Task: estimate the r2SCAN result for cubic Li-Hf-Ir-Sn compound LiHfIrSn (F-43m).
Answer: c44 109.8 GPa, ν_VRH 0.277, longitudinal wave speed cL in a polycrystal 4.616 km s⁻¹, polycrystalline shear wave velocity 2.562 km s⁻¹ and elastic Debye temperature θD 333.1 K